Calculated properties

Q: What does DFT (PBEsol) give for Mo substituting for Ta in TiSi3TaC5 (space group P3m1) (1 in 4)?
A: The energy of substitution is 0.75 eV.

Task: estimate the DFT (PBEsol) result for a lead substitutional on tin (PbSn) in orthorhombic Ag2La4HgSn (space group Pmmm, no. 47) (on 1 of 4 sublattice sites).
Answer: energy of substitution 0.41 eV

Task: estimate the DFT (PBEsol) result for a phosphorus substitutional on oxygen (PO) (6-fold site) in tetragonal Ca6TaO8 (space group I4/mmm, no. 139) (on 1 of 16 sublattice sites).
Answer: energy of substitution 5.20 eV

Q: What does PET-OMat-S (machine-learned potential) give for La substituting for Ba in CsLi2BaBr5 (space group P4/mmm) (1 in 4)?
A: The energy of substitution is 0.84 eV.

Q: What does DFT-LDA give for a palladium substitutional on nickel (PdNi) in tetragonal TiRh2Ni (space group P4/mmm, no. 123) (on 1 of 8 sublattice sites) (remark: doubtful: it includes the strain energy of another functional's geometry)?
A: The energy of substitution is -0.01 eV.

Q: What does r2SCAN meta-GGA give for a lead substitutional on aluminum (PbAl) in rhombohedral Sc4Cu2GaAl (space group R-3m, no. 166) (on 1 of 4 sublattice sites)?
A: The energy of substitution is 0.03 eV.

Task: estimate the HSE06 hybrid DFT result for a strontium substitutional on lanthanum (SrLa) in monoclinic LaNi2O4 (space group C2/c, no. 15) (on 1 of 4 sublattice sites) (remark: doubtful: it includes the strain energy of another functional's geometry).
Answer: energy of substitution 2.75 eV

Task: estimate the vdW-DF3-opt2 result for a hafnium substitutional on lanthanum (HfLa) in tetragonal LaScZn2 (space group P4/mmm, no. 123) (on 1 of 8 sublattice sites) (remark: doubtful: it includes the strain energy of another functional's geometry).
Answer: energy of substitution 0.96 eV

Task: estimate the r2SCAN meta-GGA result for an oxygen substitutional on nitrogen (ON) (site 3 of 4) in monoclinic Hf6ZrN7 (space group C2/m, no. 12) (on 1 of 21 sublattice sites).
Answer: energy of substitution -0.96 eV

Q: What does MACE-MPA-0 (machine-learned potential) give for Zr substituting for W (site 1 of 2) in TiTaW2Co12 (space group Amm2) (1 in 4)?
A: The energy of substitution is -0.35 eV.

Q: What does HSE06+D3(BJ) give for a bismuth substitutional on tellurium (BiTe) (site 5 of 5) in trigonal Zr4SnSe5Te5 (space group P3m1, no. 156) (on 1 of 15 sublattice sites)?
A: The energy of substitution is 1.86 eV.

Q: What does mBEEF give for an oxygen substitutional on phosphorus (OP) (next to 1 Nb and 5 Ta) in monoclinic TaNbP2 (space group Pc, no. 7) (on 1 of 16 sublattice sites) (remark: doubtful: it includes the strain energy of another functional's geometry)?
A: The energy of substitution is -0.16 eV.

Q: What does r2SCAN meta-GGA give for P substituting for Se (next to 1 Ag, 2 Al and 1 Sn) in AgAlSnSe4 (space group Imma) (1 in 16)?
A: The energy of substitution is 1.76 eV.

Q: What does HSE06 hybrid DFT give for a phosphorus substitutional on sulfur (PS) in triclinic Cu2ZnSnSSe3 (space group P1, no. 1) (on 1 of 4 sublattice sites) (remark: doubtful: it includes the strain energy of another functional's geometry)?
A: The energy of substitution is 1.69 eV.

Q: What does r2SCAN meta-GGA give for a sodium substitutional on strontium (NaSr) in orthorhombic SrPd2Ga5 (space group Immm, no. 71) (on 1 of 4 sublattice sites)?
A: The energy of substitution is 1.80 eV.

Q: What does r2SCAN meta-GGA give for Pb substituting for Au in β-Ti3Au (space group Pm-3n) (1 in 8)?
A: The energy of substitution is 0.96 eV.

Q: What does AM05 give for In substituting for Mo (site 1 of 2) in β′-MoO3 (space group P21/c) (1 in 8) (remark: doubtful: it includes the strain energy of another functional's geometry)?
A: The energy of substitution is 7.79 eV.

Task: estimate the DFT (PBEsol) result for Cd substituting for In in CuInTe2 (space group I-42d) (1 in 8) (remark: doubtful).
Answer: energy of substitution -0.02 eV

Q: What does r²SCAN+D3(BJ)+SOC give for a lithium substitutional on silver (LiAg) in orthorhombic Ag2SeO4 (space group Fddd, no. 70) (on 1 of 8 sublattice sites)?
A: The energy of substitution is -3.36 eV.

Task: estimate the DFT (PBEsol) result for a tantalum substitutional on niobium (TaNb) in tetragonal NbRu3Si2 (space group P4/mmm, no. 123) (on 1 of 4 sublattice sites).
Answer: energy of substitution -0.13 eV

Q: What does HSE06+D3(BJ) give for an arsenic substitutional on selenium (AsSe) (site 2 of 2) in trigonal W2SSe2Te (space group P3m1, no. 156) (on 1 of 8 sublattice sites) (remark: doubtful: it includes the strain energy of another functional's geometry)?
A: The energy of substitution is 1.50 eV.

Task: estimate the MACE-MPA-0 (machine-learned potential) result for a gallium substitutional on germanium (GaGe) (9-fold site) in hexagonal ScNi6Ge4 (space group P-6m2, no. 187) (on 1 of 12 sublattice sites).
Answer: energy of substitution 0.10 eV

Task: estimate the DFT (PBEsol) result for Pt substituting for Si in Ni3Si (space group Pm-3m) (1 in 8).
Answer: energy of substitution 2.72 eV

Q: What does rVV10 give for a ruthenium substitutional on tantalum (RuTa) (13-fold site) in tetragonal Ta2Se (space group P4/nmm, no. 129) (on 1 of 16 sublattice sites)?
A: The energy of substitution is 0.31 eV.